DFT results

P-3m1 La2O3(0001) on P-3m1 La2O2S(0001) by r2SCAN+rVV10 → work of separation 2.14 J/m², shortest distance across 2.39 Å, interface dipole -0.226 eV
F-43m GaP (110) on top of F-43m CdTe (110) by r2SCAN+rVV10 → work of separation 0.549 J/m², shortest distance across 2.48 Å, interface dipole 0.599 eV